Relaxed structures from a DFT study of the aqueous cleavage of the B-O bond of B(OH)2-OSi(OH)3 (a cluster model of borosilicate glass) by HF2⁻; 6 further explicit waters

They can include metastable forms and fragments. Learned potentials proposed many of the starting structures.

The reactants' complex (1 B, 2 F, 18 H, 12 O and 1 Si atoms, charge -1, singlet), relaxed in B3LYP-D4 in a continuum of water:
34
pbc="F F F"
O -1.366 1.092 1.088
Si -1.87 0.106 -0.124
O -2.497 0.933 -1.374
O -3.066 -0.852 0.428
O -0.582 -0.761 -0.628
B 0.148 -1.926 -0.63
O -0.106 -2.987 0.196
O 1.193 -2.072 -1.501
F 0.351 1.967 -3.889
F -0.966 2.874 -2.237
O -1.841 -2.451 2.254
O -0.28 -0.388 3.113
O 2.478 1.206 -0.148
O 2.159 -0.723 1.829
O 0.343 2.876 0.15
O 2.006 0.211 -2.73
H -0.705 1.802 0.819
H -1.962 1.684 -1.743
H -2.808 -1.499 1.127
H -0.783 -2.842 0.896
H 1.401 -1.253 -2.012
H -0.263 2.402 -3.126
H -1.311 -1.808 2.785
H -2.179 -3.12 2.868
H -0.29 0.028 3.989
H -0.689 0.264 2.493
H 2.349 0.814 -1.039
H 2.342 0.472 0.495
H 2.201 -1.652 1.559
H 1.308 -0.637 2.318
H -0.048 2.978 -0.746
H 1.148 2.31 0.021
H 2.78 0.112 -3.305
H 1.403 0.839 -3.196

The products' complex (1 B, 2 F, 18 H, 12 O and 1 Si atoms, charge -1, singlet), relaxed in B3LYP-D4 in a continuum of water:
34
pbc="F F F"
O -3.183 0.981 0.106
Si -2.146 -0.147 -0.461
O -1.351 0.413 -1.779
O -3.129 -1.394 -0.86
O -1.085 -0.553 0.718
B -0.07 1.671 2.405
O 0.161 2.446 1.316
O 0.752 0.776 2.992
F -1.266 1.876 3.022
F 1.22 -1.622 0.104
O -1.957 -3.567 -1.945
O 2.795 -0.151 1.511
O 2.436 2.039 -0.014
O 0.461 -3.952 -0.763
O 1.318 0.184 -1.832
O -2.131 3.487 0.185
H -1.245 3.226 0.527
H -0.355 0.377 -1.804
H -2.7 -2.199 -1.255
H 1.029 2.325 0.842
H 1.565 0.516 2.485
H -0.213 -0.97 0.486
H -1.796 -3.414 -2.889
H -1.056 -3.708 -1.551
H 3.544 -0.621 1.906
H 2.266 -0.82 0.987
H 2.806 1.303 0.534
H 3.116 2.728 -0.049
H 0.797 -3.073 -0.437
H 1.135 -4.27 -1.382
H 1.735 0.94 -1.369
H 1.366 -0.548 -1.167
H -2.847 1.913 0.141
H -1.971 3.811 -0.714

An intermediate (1 B, 2 F, 18 H, 12 O and 1 Si atoms, charge -1, singlet), relaxed in B3LYP-D4 in a continuum of water:
34
pbc="F F F"
O 2.27 1.243 1.959
Si 0.897 0.504 1.474
O 0.893 -0.939 2.25
O -0.371 1.436 1.93
O 0.879 0.207 -0.13
B 0.827 1.013 -1.343
O -0.296 1.95 -1.272
O 2.049 1.756 -1.627
F -2.699 0.323 1.442
F 0.607 0.065 -2.44
O -1.635 -1.985 2.016
O 2.86 3.365 0.385
O 1.587 -2.417 -0.714
O -1.76 -1.366 -2.196
O -2.527 0.74 -0.937
O -1.039 -3.25 -0.379
H 2.53 2.062 1.463
H 0.027 -1.416 2.246
H -1.281 1.073 1.766
H -0.308 2.551 -2.031
H 2.799 1.157 -1.749
H 1.386 -1.47 -0.522
H -2.141 -1.145 1.838
H -2.075 -2.416 2.764
H 2.55 2.872 -0.42
H 2.228 4.09 0.502
H 2.165 -2.699 0.011
H -0.074 -3.058 -0.459
H -0.887 -0.974 -2.403
H -1.555 -2.087 -1.541
H -2.321 -0.147 -1.411
H -2.63 0.543 0.095
H -1.662 1.285 -1.058
H -1.293 -2.866 0.491

An intermediate (1 B, 2 F, 18 H, 12 O and 1 Si atoms, charge -1, singlet), relaxed in B3LYP-D4 in a continuum of water:
34
pbc="F F F"
O -0.938 -0.076 -2.372
Si -1.573 0.595 -1
O -2.795 -0.366 -0.546
O -2.157 2.082 -1.286
O -0.333 0.646 0.088
B -0.366 1.152 1.521
O 0.33 2.415 1.653
O 0.191 0.078 2.321
F -1.741 1.401 1.842
F 1.871 0.051 -0.593
O -2.112 -2.891 -0.081
O 3.05 1.937 1.074
O -0.035 -2.577 1.694
O 1.759 -2.679 -0.486
O -0.803 4.078 -0.133
O -0.39 -2.862 -2.284
H -0.246 0.406 -2.85
H -2.585 -1.327 -0.353
H -1.672 2.863 -0.895
H 1.293 2.313 1.496
H 0.381 0.365 3.224
H 0.89 0.307 -0.302
H -1.573 -3.022 -0.896
H -1.427 -2.797 0.629
H 3.47 2.645 0.56
H 2.812 1.256 0.414
H 0.662 -2.689 1.013
H 0.023 -1.624 1.949
H 2.613 -3.136 -0.525
H 1.963 -1.722 -0.547
H -0.31 3.535 0.544
H -0.12 4.434 -0.721
H -0.558 -1.906 -2.419
H 0.423 -2.884 -1.734

An intermediate (1 B, 2 F, 18 H, 12 O and 1 Si atoms, charge -1, singlet), relaxed in B3LYP-D4 in a continuum of water:
34
pbc="F F F"
O -1.273 0.312 -2.189
Si -1.835 0.741 -0.726
O -2.818 -0.394 -0.138
O -2.632 2.159 -0.85
O -0.49 0.944 0.262
B -0.547 1.5 1.783
O -1.924 1.56 2.139
O 0.256 0.643 2.587
F -0.02 2.809 1.663
F 1.786 0.8 -0.611
O -1.748 -2.771 0.228
O 2.91 0.971 1.805
O 0.361 -2.046 1.83
O 1.894 -1.833 -0.516
O 0.985 1.402 -3.057
O -0.3 -2.407 -2.134
H -0.482 0.783 -2.585
H -2.452 -1.317 0.031
H -2.957 2.552 -0.024
H -2.251 0.717 2.483
H 1.215 0.786 2.416
H 0.482 0.875 -0.124
H -1.272 -2.802 -0.636
H -1.033 -2.554 0.879
H 3.247 1.864 1.968
H 2.609 0.977 0.865
H 0.99 -2.007 1.076
H 0.258 -1.107 2.113
H 2.794 -2.169 -0.639
H 1.958 -0.848 -0.592
H 0.961 2.363 -3.185
H 1.439 1.264 -2.189
H -0.651 -1.506 -2.283
H 0.542 -2.256 -1.648
